Computed values

Formula, Symmetry, System, Functional, Result, experiment
BeK2O4Si, I-4, -, DFT-HSE06, computed Eg^dir 6.64 eV, -
KLuO7Ta2, I-4m2, -, DFT-r2SCAN, net magnetic moment μ 0.00 Bohr magnetons per atom, -
AlCaH5, C2/c, -, DFT-r2SCAN, net magnetic moment μ 0.00 Bohr magnetons per atom, -
Na5ReO6, C2/m, -, DFT-HSE06, computed bandgap 3.74 eV, -
GdO3Rb3, Cmce, -, DFT-r2SCAN, maximum magnetic moment on an individual atom 6.79 μ_B; magnetisation μ0M 0.00 T; ferromagnetic stabilization energy relative to the lowest competing magnetic order -1 meV per magnetic atom, -
EuH4Pt5, Cmmm, -, DFT-r2SCAN, formation energy per atom -0.31 eV per atom, -
CoSe2Zn, I-42d, transition: Néel, "r²SCAN linear response, Monte Carlo", Néel point calculated by the linear-response method 223 K, -
SnBr2, Pnnm, -, DFT-r2SCAN, computed Eg^dir 2.04 eV, SnBr2 (Pnma): band gap 3.4 eV
Be2MgN2, P-3m1, -, DFT-HSE06, computed bandgap 5.41 eV, -
Ag5Fe3In2S10, Pm, -, DFT-r2SCAN, maximum magnetic moment on an individual atom 3.46 μ_B; magnetisation μ0M 0.00 T; ferromagnetic stabilization energy relative to the lowest competing magnetic order -382 meV per magnetic atom, -
AuOTi3, Pm-3m, -, DFT-PBE, net magnetic moment μ 0.23 Bohr magnetons per atom, -
AuSi3Sr, I4mm, -, DFT-PBE, density ρ 6.21 g/cm^3; E_compound − E_competing phases 16 meV per atom; cohesive energy per atom 4.04 eV per atom; Fermi-level density of states 0.28 per eV per atom, -